Calculated properties

* oxygen vacancy in 3:1:2 amorphous In-Ga-Zn oxide (In:Ga:Zn cation ratio), no. of sampled sites that can trap electrons: 25, Fermi level position: CBM: HSE06 hybrid DFT (remark: a learned potential made the glass; not checked against measurements) proportion of sites with a stable charge of +2 92 %, proportion of sites with a stable charge of 0 8 %
* V_O filled by two H in amorphous Ga-Zn-O, Ga:Zn = 1:2, no. of sampled sites that can trap electrons: 7, Fermi level position: CBM: r2SCAN meta-GGA (remark: a learned potential made the glass; not checked against measurements) proportion of sites with a stable charge of +2 71 %, proportion of sites with a stable charge of 0 29 %